Calculated properties

| Crystal | Case | Method | Remark | Result |
|---|---|---|---|---|
| Si3H8_ads + F_ads → SiH3SiH2SiH2_ads + HF_ads on the Si-terminated C54-TiSi2(111) surface pre-covered by 13.2 fluorine atoms per square nanometre | lateral cell area: 1.36 nm² | rev-vdW-DF2 | this method missed its lab check on clean surfaces' barriers; the layer has a lower arrangement that the search missed; the barrier may be too high, as the path starts above the reactants' lowest state; the surface itself rearranges; the layer rearranges into a lower form than its reference; the search may have missed a lower arrangement of the layer; may include a further rebuilding of the surface; the layer is metastable; it binds differently on the clean surface | transition-state energy relative to that on the clean surface, both referenced to the gas phase 0.61 eV |
| bare CoSi2(111), ending in a Si-Co-Si trilayer | ordered monolayer of the carboxylic acid C11H5F17O2 (R-COOH → RCOO* + ½ H2, R = 1H,1H,2H,2H-perfluorodecyl), 3.28 molecules per nm², 2 per cell | rev-vdW-DF2 | not checked against measurements | average reaction energy per adsorbate (uncoated surface and gas as reference, negative = favourable) -1.70 eV; reaction energy per unit area relative to the uncoated surface and gas-phase molecules (negative = favorable) -5.6 eV/nm²; WF of the uncoated surface 5.32 eV |
| Si-N bond breaking by aqueous N(CH3)4⁺/OH⁻ etchant in the Si nitride model cluster Si(NH2)F2-NHSiH3 | explicit solvation by 3 extra waters, 1 molar etchant in preassociated form, associative channel | ωB97M-V/C-PCM//B3LYP-D4 | this method missed its lab check; the vibrations don't confirm a saddle | first transition-state free energy with respect to infinitely separated reactants (silicon–oxygen bond formation and hydrogen transfer, 25 °C) 40.1 kJ/mol |
| the reaction IrCp(CO)2* → Ir(CO)2* + (Cp)* on Ir(111) precovered with 5.6 NH per nm² | 1.61 nm² cell | r2SCAN+rVV10//rev-vdW-DF2 | the same calculation in rev-vdW-DF2 missed its lab check on clean surfaces' barriers; the layer has a lower arrangement that the search missed; the barrier may be too high, as the path starts above the reactants' lowest state; counts from the reactant's rearranged layer; the top may be too high, as its layer is in a higher form than the reactant's; the search may have missed a lower arrangement of the layer; no saddle was found on the path; it binds differently on the clean surface | change in peak energy of the proposed reaction pathway from the clean surface, both referenced to the gas phase 3.68 eV |